Computed values

Compound & Case & Method & Remark & Result \\
\hline
clean TiN (100) facet & reaction Ru(tmm)(CO)3 → Ru(tmm)(CO)2* + CO* (Ru(tmm)(CO)3 = tricarbonyl(trimethylenemethane)ruthenium) at a full inhibitor layer of 1,2-ethanedithiol (bound by ethanedithiol → C2H5S2* + ½ H2; 3.4 per nm²), surface cell area 1.78 nm², p = 10 Pa & transition-state theory on r2SCAN+rVV10 & not checked against measurements; an unconfirmed saddle; its electronic state is in doubt; the product can fall back, so it assumes a further step that takes 1 s; the reference layer relaxed to a lower form; with estimated vibrations & log10 of the site-normalized net reaction rate in s⁻¹ at 150 °C, with competing channels neglected -17.4; log10 of the site-normalized net reaction rate in s⁻¹ at 250 °C, with competing channels neglected -15.9; log10 of the site-normalized net reaction rate in s⁻¹ at 350 °C, with competing channels neglected -15.5 \\
clean W(110) & reaction MoO2(acac)2 → MoO(acac)2* + O* (MoO2(acac)2 = bis(acetylacetonato)dioxomolybdenum) at a full inhibitor layer of butanethiol (bound by BuSH → C4H9S* + ½ H2; 6.1 per nm²), surface cell area 1.48 nm², p = 10 Pa & transition-state theory on rev-vdW-DF2//r2SCAN+rVV10 & not checked against measurements; from a constrained structure, not a true saddle; the final products' energy is unknown; with estimated vibrations & log10 of the site-normalized net reaction rate in s⁻¹ at 150 °C, with competing channels neglected -72.6; log10 of the site-normalized net reaction rate in s⁻¹ at 250 °C, with competing channels neglected -59.8; log10 of the site-normalized net reaction rate in s⁻¹ at 350 °C, with competing channels neglected -51.1 \\
amorphous HfO2 with 6.7 OH per nm² & reaction SiMe3(NHSiMe3) → SiMe3* + NHSiMe3* (with one of the surface's OH pulled off it and onto the Si, so that the unit has no bond to the surface; SiMe3(NHSiMe3) = hexamethyldisilazane), 1.19 nm² cell, gas at 10 Pa & transition-state theory on optB88-vdW//r2SCAN+rVV10 & r2SCAN+rVV10 missed its lab check on sticking probabilities; a product has no bond to the surface, and might desorb; one patch of a glass that a learned potential made; the product can fall back, so it assumes a further step that takes 1 s; with estimated vibrations & log10 of the site-normalized net reaction rate in s⁻¹ at 150 °C, with competing channels neglected -5.9; log10 of the site-normalized net reaction rate in s⁻¹ at 250 °C, with competing channels neglected -7.5; log10 of the site-normalized net reaction rate in s⁻¹ at 350 °C, with competing channels neglected -9.0; log10 of the site-normalized net reaction rate in s⁻¹ at 450 °C, with competing channels neglected -10.0 \\
bare Ru(0001) & reaction [C2H5S]* + Ru(tmm)(CO)3 → [C2H5S]Ru(tmm)(CO)2* + CO (Ru(tmm)(CO)3 = tricarbonyl(trimethylenemethane)ruthenium) at a full inhibitor layer of diethyl disulfide (bound by Et2S2 → 2 C2H5S*; 2.5 per nm²), 1.57 nm² cell, gas at 10 Pa & transition-state theory on rev-vdW-DF2//r2SCAN+rVV10 & not checked against measurements; from a constrained structure, not a true saddle; the final products' energy is unknown; with estimated vibrations & log10 of the site-normalized net reaction rate in s⁻¹ at 150 °C, with competing channels neglected -37.1; log10 of the site-normalized net reaction rate in s⁻¹ at 250 °C, with competing channels neglected -30.2; log10 of the site-normalized net reaction rate in s⁻¹ at 350 °C, with competing channels neglected -25.6 \\
methylated a-SiO$_2$ (SiOCH model) with 2.8 Si-CH$_3$ and 1.4 OH per nm² & reaction O-H* + TiI4 → O-TiI3* + HI at a full inhibitor layer of (dimethylamino)trimethylsilane (bound by SiMe3(NMe2) + H* → SiC3H9* + C2H7N; 0.7 per nm²), surface cell area 1.45 nm², p = 10 Pa & transition-state theory on rev-vdW-DF2//r2SCAN+rVV10 & not checked against measurements; one patch of a glass that a learned potential made; the slab may have a lower form; with estimated vibrations & log10 of the site-normalized net reaction rate in s⁻¹ at 250 °C, with competing channels neglected -5.3; log10 of the site-normalized net reaction rate in s⁻¹ at 400 °C, with competing channels neglected -4.2; log10 of the site-normalized net reaction rate in s⁻¹ at 550 °C, with competing channels neglected -3.5 \\
amorphous MoO$_3$, OH coverage 4.1 nm⁻² (native MoOx model) & reaction Ru(PhEt)(Et-chd) → C16H21Ru* + H* (by C-H scission; Ru(PhEt)(Et-chd) = (1-ethyl-1,4-cyclohexadiene)(ethylbenzene)ruthenium), surface cell area 1.46 nm², p = 10 Pa & transition-state theory on HSE06-D3(BJ)//r2SCAN+rVV10 & r2SCAN+rVV10 missed its lab check on sticking probabilities; a by-product's leaving isn't counted; a lower path may exist; an upper limit; from a constrained structure, not a true saddle; its electronic state is in doubt; one patch of a glass that a learned potential made; other bonds change too; the product can fall back, so it assumes a further step that takes 1 s; with estimated vibrations & log10 of the site-normalized net reaction rate in s⁻¹ at 150 °C, with competing channels neglected -6.0; log10 of the site-normalized net reaction rate in s⁻¹ at 250 °C, with competing channels neglected -2.4; log10 of the site-normalized net reaction rate in s⁻¹ at 350 °C, with competing channels neglected 0.1; log10 of the site-normalized net reaction rate in s⁻¹ at 450 °C, with competing channels neglected 0.8 \\
amorphous Si3N4 with 4.3 NH2 and 4.3 NH per nm², carrying the product of N-H* + Ru(EtCp)(NC4H4) → N-Ru(EtCp)* + pyrrole & reaction Ru(EtCp)* + H2 → RuH(EtCp)* + H* (with that H on an atom that held the fragment), surface cell area 1.16 nm², p = 10 Pa & transition-state theory on HSE06-D3(BJ)//r2SCAN+rVV10 & not checked against measurements; a higher saddle may lie on the way; a lower path may exist; its edge-sharing tetrahedra may be unusually reactive; one patch of a glass that a learned potential made; the precursor's own reaction is doubtful; the product can fall back, so it assumes a further step that takes 1 s; the slab has a lower form & log10 of the site-normalized net reaction rate in s⁻¹ at 150 °C, with competing channels neglected -8.6; log10 of the site-normalized net reaction rate in s⁻¹ at 250 °C, with competing channels neglected -9.0; log10 of the site-normalized net reaction rate in s⁻¹ at 350 °C, with competing channels neglected -9.3; log10 of the site-normalized net reaction rate in s⁻¹ at 450 °C, with competing channels neglected -9.6 \\
clean Cu(111) & reaction Ru(chd)(CO)3 → Ru(CO)3* + chd* (Ru(chd)(CO)3 = tricarbonyl(1,3-cyclohexadiene)ruthenium) at a full inhibitor layer of aniline (bound by aniline → C6H6N* + ½ H2; 5.4 per nm²), surface cell area 1.48 nm², p = 10 Pa & transition-state theory on optB88-vdW//r2SCAN+rVV10 & not checked against measurements; a surface atom is drawn up, over an unknown barrier; from a constrained structure, not a true saddle; the final products' energy is unknown; with estimated vibrations & log10 of the site-normalized net reaction rate in s⁻¹ at 150 °C, with competing channels neglected -30.2; log10 of the site-normalized net reaction rate in s⁻¹ at 250 °C, with competing channels neglected -24.5; log10 of the site-normalized net reaction rate in s⁻¹ at 350 °C, with competing channels neglected -20.5 \\
dimerized Si(100)-(2×1) slab bearing one NH$_2$ per dimer along one side of the row and one H per dimer along the other & reaction N-H* + RuCp2 → N-Ru(C5H5)* + CpH (RuCp2 = bis(cyclopentadienyl)ruthenium), surface cell area 1.18 nm², p = 10 Pa & transition-state theory on HSE06-D3(BJ)//r2SCAN+rVV10 & r2SCAN+rVV10 missed its lab check on sticking probabilities; a higher saddle may lie on the way; an upper limit; with estimated vibrations & log10 of the site-normalized net reaction rate in s⁻¹ at 150 °C, with competing channels neglected -19.8; log10 of the site-normalized net reaction rate in s⁻¹ at 250 °C, with competing channels neglected -15.8; log10 of the site-normalized net reaction rate in s⁻¹ at 350 °C, with competing channels neglected -13.1; log10 of the site-normalized net reaction rate in s⁻¹ at 450 °C, with competing channels neglected -11.1 \\
amorphous WO$_3$ with an OH density of 4.1 nm⁻², as a model of native W oxide & reaction C5H13O3Si* + H2O → C5H14O3Si + OH* at a full inhibitor layer of trimethoxy(propyl)silane (bound by Si(nPr)(OMe)3 + H* → SiC5H13O2* + CH4O; 2.0 per nm²), surface cell area 1.46 nm², p = 10 Pa & transition-state theory on optB88-vdW//r2SCAN+rVV10 & r2SCAN+rVV10 missed its lab check on layers' densities and losses; a higher saddle may lie on the way; one patch of a glass that a learned potential made; with estimated vibrations & log10 of the site-normalized net reaction rate in s⁻¹ at 150 °C, with competing channels neglected -12.4; log10 of the site-normalized net reaction rate in s⁻¹ at 250 °C, with competing channels neglected -10.0; log10 of the site-normalized net reaction rate in s⁻¹ at 350 °C, with competing channels neglected -8.3; log10 of the site-normalized net reaction rate in s⁻¹ at 450 °C, with competing channels neglected -7.1 \\
hydroxylated rutile SnO$_2$(110), with 4.7 terminal OH and 4.7 bridging OH per nm² & reaction O-[C3H9Si]* + Hf(NMe2)4 → O-Hf(NMe2)3* + [C3H9Si]NMe2 (Hf(NMe2)4 = tetrakis(dimethylamido)hafnium) at a full inhibitor layer of (dimethylamino)trimethylsilane (bound by SiMe3(NMe2) + H* → SiC3H9* + C2H7N; 2.3 per nm²), surface cell area 1.29 nm², p = 10 Pa & transition-state theory on rev-vdW-DF2//r2SCAN+rVV10 & not checked against measurements; a higher saddle may lie on the way; an electron may have moved between the precursor and the surface; an unconfirmed saddle; may be too low, as electrons probably enter the slab's coarsely sampled conduction band; other bonds change too; sensitive to the slab's thickness; the true top may be higher; with estimated vibrations & log10 of the site-normalized net reaction rate in s⁻¹ at 150 °C, with competing channels neglected -21.6; log10 of the site-normalized net reaction rate in s⁻¹ at 250 °C, with competing channels neglected -18.5; log10 of the site-normalized net reaction rate in s⁻¹ at 350 °C, with competing channels neglected -16.4 \\
clean Mo(110) & reaction [C4H9S]* + MoO2Cl2 → Cl* + [C4H9S]MoO2Cl* at a full inhibitor layer of butanethiol (bound by BuSH → C4H9S* + ½ H2; 5.9 per nm²), less one molecule per cell,, surface cell area 1.54 nm², p = 10 Pa & transition-state theory on r2SCAN+rVV10 & not checked against measurements; from a constrained structure, not a true saddle; the adsorbed precursor is ionized, so this holds only at about one per cell; the top may be a constrained point on the way into the layer; the top of the way in, as none of the reaction's own was located; with estimated vibrations & log10 of the site-normalized net reaction rate in s⁻¹ at 250 °C, with competing channels neglected 0.3; log10 of the site-normalized net reaction rate in s⁻¹ at 400 °C, with competing channels neglected 0.1; log10 of the site-normalized net reaction rate in s⁻¹ at 550 °C, with competing channels neglected 0.1 \\